Calculated properties

Within MACE-MPA-0 (machine-learned potential), ScIn2AlO6 [P-6m2] is found to have a lowest zone-center optical phonon frequency (negative if imaginary) of 80.73 cm-1.
Within PET-OMAD-S (machine-learned potential), Al2TaPO8 [P2] is found to have a lowest zone-center optical phonon frequency (negative if imaginary) of 179.9 cm-1.
Li4AsH [I41/a] (-2.25% uniaxial strain along [001], other dimensions held) was studied in r²SCAN+D3(BJ)-ATM, where its lowest zone-center optical phonon frequency (negative if imaginary) equals 83.25 cm-1, its relative permittivity ε_r (electronic contribution, averaged over directions) equals 6.200 and its zero-frequency electronic refractive index (directional average) equals 2.490.
A sheet of ordered SnS0.5Se0.5 was studied in DFT-PBE, where its lowest zone-center optical phonon frequency (negative if imaginary) equals -70.30 cm-1.
Within DFT-PBEsol, MgZn2O3 [P3m1] is found to have a lowest zone-center optical phonon frequency (negative if imaginary) of 61.55 cm-1.
Within SevenNet-0+D3(BJ) (machine-learned potential), monoclinic InSe [C2/m] is found to have a lowest zone-center optical phonon frequency (negative if imaginary) of 31.84 cm-1.
Within DFT-PBEsol, Mg3CTe [Pm-3m] (+2.4% biaxial strain in the (001) plane) is found to have a lowest zone-center optical phonon frequency (negative if imaginary) of 102.0 cm-1.
Within PET-OMat-S (machine-learned potential), Y2In3N5 [I4/mmm] is found to have a lowest zone-center optical phonon frequency (negative if imaginary) of 83.62 cm-1.
Sc2GeSiO7 [Cm] was studied in DFT-PBEsol, where its lowest zone-center optical phonon frequency (negative if imaginary) equals 110.7 cm-1.
NaCa2LaTi4O12 [P-42m] was studied in DFT-PBE, where its lowest zone-center optical phonon frequency (negative if imaginary) equals -153.4 cm-1.
Within DFT (LDA), TiNiSi [F-43m] (-3.6% biaxial strain in the (110) plane) is found to have a lowest zone-center optical phonon frequency (negative if imaginary) of 315.5 cm-1.
ordered Si0.5Ge0.5 [Ama2] ([001], [010] shear strain component = +4.5%) was studied in MACE-MPA-0 (machine-learned potential), where its lowest zone-center optical phonon frequency (negative if imaginary) equals 83.09 cm-1.
Within PET-MAD-S 1.6 (machine-learned potential), Ti4CN2 [I4/mmm] is found to have a lowest zone-center optical phonon frequency (negative if imaginary) of 233.9 cm-1.
Within GFN1-xTB (tight binding), ordered PbS0.2Se0.8 [I4/mmm] is found to have a lowest zone-center optical phonon frequency (negative if imaginary) of -103.4 cm-1.
ordered ZnS0.5Se0.5 [P3m1] (under 1.5 GPa pressure) was studied in DFT-PBEsol, where its lowest zone-center optical phonon frequency (negative if imaginary) equals 58.10 cm-1 and its relative permittivity ε_r (electronic contribution, averaged over directions) equals 6.586.
hcp Cd [P63/mmc] (under 2 GPa pressure) was studied in PET-OMat-S (machine-learned potential), where its lowest zone-center optical phonon frequency (negative if imaginary) equals 50.15 cm-1.
HfZrTi2O8 [Pmm2] (+3.6% uniaxial strain parallel to [001]) was studied in DFT-PBEsol, where its lowest zone-center optical phonon frequency (negative if imaginary) equals -116.1 cm-1.
SnGe2SiO8 [P3] was studied in SevenNet-0 (machine-learned potential), where its lowest zone-center optical phonon frequency (negative if imaginary) equals -83.83 cm-1.
Within PET-MAD-S 1.6 (machine-learned potential), Ti2CN [P-3m1] (in the Zr2CN lattice) is found to have a lowest zone-center optical phonon frequency (negative if imaginary) of -210.0 cm-1.
ordered InP0.25As0.75 [R3m] was studied in MACE-MPA-0 (machine-learned potential), where its lowest zone-center optical phonon frequency (negative if imaginary) equals 36.00 cm-1.
Within PBE+D3, BiSbTe3 [R3m] is found to have a lowest zone-center optical phonon frequency (negative if imaginary) of 45.98 cm-1.
TaSi [P63/mmc] (under 4.5 GPa pressure) was studied in DFT (LDA), where its lowest zone-center optical phonon frequency (negative if imaginary) equals 64.12 cm-1.
Within DFT (LDA), AgAlTe2 [I-42d] is found to have a lowest zone-center optical phonon frequency (negative if imaginary) of 34.47 cm-1.
Within MACE-MPA-0 (machine-learned potential), Gd2ScAlO6 [P4/mmm] is found to have a lowest zone-center optical phonon frequency (negative if imaginary) of -198.2 cm-1.